DFT results

## V_O near the interface of Al2O3 with cation-terminated In0.5Ga0.5As(001), 3.3 Å into the amorphous Al2O3 from interface 2, the lower cation-terminated (001) face of In0.5Ga0.5As against Al2O3, at a site bonded to 3 Al
DFT-HSE06 results
remark: one site in one model; a metastable level; this method missed its lab check
transition level above valence band of In0.5Ga0.5As (+1/0): 0.37 eV
transition level below conduction band of In0.5Ga0.5As (+1/0): 0.15 eV
transition level above valence band of amorphous Al2O3 (+1/0): 2.45 eV
transition level below conduction band of amorphous Al2O3 (+1/0): 2.99 eV